Computed values

When a-(Ta₂O₅)₀.₆(Nb₂O₅)₀.₃(Y₂O₃)₀.₁ is calculated with r2SCAN+rVV10 (remark: a learned potential made the glass), the cv (harmonic, 500 K) is 0.407 J g⁻¹ K⁻¹ and the cv (harmonic, 600 K) is 0.421 J g⁻¹ K⁻¹.